[LAK] ordered LaW2PbSi0.5Ge0.5C (No. 107): density of states within about 0.4 eV of the Fermi level = 0.412 states/eV per atom
[vdW-DF3-opt2] Sc6Sn2SiTe3 (No. 12), under an applied pressure of 1.5 GPa: density of states within about 0.4 eV of the Fermi level = 0.316 states/eV per atom
[r2SCAN+SOC] NbV3Ni8 (No. 71), +1% (001) biaxial strain: density of states within about 0.4 eV of the Fermi level = 0.666 states/eV per atom, energy relative to the unstrained cell = 3.332 meV/atom, mean in-plane stress, positive in tension = 4.394 GPa
[r2SCAN] Co3Pd (No. 71): density of states within about 0.4 eV of the Fermi level = 0.780 states/eV per atom, spin polarisation near the Fermi level = -68.60 %, largest spin moment on one atom = 2.082 μB
[r2SCAN] ordered Ta0.5Nb0.5Pt4 (No. 83): density of states within about 0.4 eV of the Fermi level = 0.941 states/eV per atom, highest zone-centre vibration of the computed cell = 187.6 cm⁻¹, energy of mixing from TaPt4 and NbPt4 in the I4/m structure = -0.362 meV/atom
[r2SCAN] LaCo3B2 (No. 191): density of states within about 0.4 eV of the Fermi level = 0.552 states/eV per atom, highest zone-centre vibration of the computed cell = 597.2 cm⁻¹
[r2SCAN] CaRhN (No. 123): density of states within about 0.4 eV of the Fermi level = 0.431 states/eV per atom
[HSE03] Ta2TiAlN2 (No. 129): density of states within about 0.4 eV of the Fermi level = 0.425 states/eV per atom
[LDA] Ti2SiGe (Pm): density of states within about 0.4 eV of the Fermi level = 0.453 states/eV per atom, energy of mixing from TiSi and TiGe in the Cmcm structure = 10.50 meV/atom
[PBEsol] TaNb2Mo2Rh (No. 107), under an applied pressure of 16 GPa: density of states within about 0.4 eV of the Fermi level = 0.657 states/eV per atom
[SCAN] ordered MoGe0.5Si1.5 (No. 123): density of states within about 0.4 eV of the Fermi level = 0.113 states/eV per atom
[PBEsol+U] CuAgGaAlO4 (I-4): density of states within about 0.4 eV of the Fermi level = 0.456 states/eV per atom